ordered Mg0.375Cd0.375Zn0.25S (No. 81), neutral native zinc interstitial (Zn_i), 32-atom supercell, elemental reference states by MACE-MPA-0 (machine-learned potential) → ΔEf 2.3 eV
CuIrGeS4 (Imma), neutral S-on-Ir antisite, 28-atom cell, from the pure elements by mBEEF (remark: doubtful: it includes the strain energy of another functional's geometry) → ΔEf 4.5 eV
ordered Mg0.5Cd0.5S0.5Te0.5 (No. 24), neutral vacant sulfur site (Va_S), 32-atom supercell, elemental reference states by r²SCAN → ΔEf 3.5 eV
Cd4Hg2S5Te (No. 21), neutral vacant sulfur site (Va_S) (site 1 of 3), 24-atom supercell, elemental reference states by optB88-vdW (remark: doubtful: it includes the strain energy of another functional's geometry) → ΔEf 2.0 eV
LaCu4In (F-43m), neutral Cu vacancy, 24-atom cell, from the pure elements by PBEsol → ΔEf 1.0 eV
Pd2AgSn (No. 123), neutral palladium-on-tin antisite defect (Pd_Sn), 32-atom supercell, elemental reference states by r²SCAN (remark: doubtful: it relaxed to a cell whose proportions differ from the given one's by over 8%) → ΔEf 0.4 eV
ScZrNi2 (No. 225), neutral zirconium-on-nickel antisite defect (Zr_Ni), 32-atom supercell, elemental reference states by mBEEF (remark: doubtful: it includes the strain energy of another functional's geometry) → ΔEf 2.8 eV
HfPd9Bi2 (No. 123), neutral vacant palladium site (Va_Pd) (site 2 of 4), 24-atom supercell, elemental reference states by r²SCAN → ΔEf 0.5 eV
SrPtAl6 (No. 123), neutral vacant platinum site (Va_Pt), 32-atom supercell, elemental reference states by PET-OMat-S (machine-learned potential) → ΔEf 3.8 eV
TaMo4S10 (No. 8), neutral vacant sulfur site (Va_S) (site 5 of 10), 30-atom supercell, elemental reference states by rVV10 → ΔEf 3.0 eV
Sr3LaTaAl3O12 (No. 38), neutral vacant oxygen site (Va_O) (site 6 of 7), 40-atom supercell, elemental reference states by MACE-MPA-0 (machine-learned potential) → ΔEf 1.1 eV
Y4As3Te (No. 47), neutral vacant yttrium site (Va_Y) (site 2 of 3), 32-atom supercell, elemental reference states by SOGGA (remark: doubtful: it includes the strain energy of another functional's geometry) → ΔEf 4.1 eV
AgCuFe2O4 (No. 187), neutral copper-on-iron antisite defect (Cu_Fe), 32-atom supercell, elemental reference states by HSE06 (remark: doubtful: it includes the strain energy of another functional's geometry) → ΔEf 3.5 eV
Ca6Ge2O (No. 14), neutral nitrogen interstitial (N_i), 36-atom supercell, elemental reference states by r²SCAN (remark: doubtful) → ΔEf -3.4 eV
Pt2Zn3Sn2 (No. 194), neutral vacant platinum site (Va_Pt) (11-fold site), 42-atom supercell, elemental reference states by PBEsol → ΔEf 2.0 eV
Y3Pt2Zn9 (C2/m), neutral Zn vacancy (8-fold site), 28-atom cell, from the pure elements by HSE06 (remark: doubtful: it includes the strain energy of another functional's geometry) → ΔEf 1.2 eV
FeIr5 (No. 65), neutral vacant iridium site (Va_Ir) (site 2 of 3), 48-atom cell, Ir-rich growth conditions by mBEEF (remark: doubtful: it includes the strain energy of another functional's geometry) → ΔEf 2.5 eV
Al5N4As (No. 8), neutral vacant aluminum site (Va_Al) (next to 3 N), 30-atom supercell, elemental reference states by SevenNet-0 (machine-learned potential) → ΔEf 3.6 eV
YAlSn2 (No. 123), neutral vacant tin site (Va_Sn), 32-atom supercell, elemental reference states by MACE-MPA-0 (machine-learned potential) → ΔEf 0.6 eV
Cs4Rb2SbBi (P-6m2), neutral Sb vacancy, 32-atom cell, from the pure elements by r²SCAN+SOC (remark: doubtful: it includes the strain energy of another functional's geometry) → ΔEf 2.9 eV
Sr3CuSn3 (No. 2), neutral vacant tin site (Va_Sn) (next to 3 Cu), 28-atom supercell, elemental reference states by PBEsol → ΔEf 1.7 eV
RuCo2Al3 (P4/mmm), neutral Ru vacancy, 24-atom cell, from the pure elements by HSE06 (remark: doubtful: it includes the strain energy of another functional's geometry) → ΔEf 1.6 eV
Mo3Zn (No. 223), neutral vacant molybdenum site (Va_Mo), 32-atom cell, Mo-rich growth conditions by vdW-DF2 (remark: doubtful: it includes the strain energy of another functional's geometry) → ΔEf 1.5 eV
InAl5As6 (C2), neutral As interstitial, 48-atom cell, from the pure elements by HSE06 → ΔEf 3.2 eV
Hf6C5 (No. 166), neutral vacant hafnium site (Va_Hf) (site 1 of 3), 33-atom cell, C-rich growth conditions by r²SCAN → ΔEf 1.2 eV
Nb7Rh (No. 166), neutral vacant rhodium site (Va_Rh), 32-atom cell, Nb-rich growth conditions by PBEsol → ΔEf 2.8 eV
Ca3Cu2Ni2As4 (No. 164), neutral copper-on-arsenic antisite defect (Cu_As) (4-fold site), 33-atom supercell, elemental reference states by LDA (remark: doubtful: it includes the strain energy of another functional's geometry) → ΔEf 2.7 eV
ordered Mg0.25Cd0.5Zn0.25Te (No. 25), neutral vacant zinc site (Va_Zn), 32-atom supercell, elemental reference states by r²SCAN+rVV10 → ΔEf 2.9 eV
Cu2MnSiS4 (No. 121), neutral copper-on-silicon antisite defect (Cu_Si), 32-atom supercell, elemental reference states by HSE06 (remark: doubtful: it includes the strain energy of another functional's geometry) → ΔEf 3.5 eV
ordered Hf1.5Zr0.5CN (No. 160), neutral vacant carbon site (Va_C) (next to 6 Hf), 32-atom supercell, elemental reference states by PBEsol → ΔEf 2.0 eV
ScZr4N (P-1), neutral N vacancy, 36-atom cell, from the pure elements by r²SCAN → ΔEf 4.0 eV
Cd7Se6Te (No. 160), neutral vacant selenium site (Va_Se) (site 1 of 6), 42-atom supercell, elemental reference states by WC (remark: doubtful: it includes the strain energy of another functional's geometry) → ΔEf 2.7 eV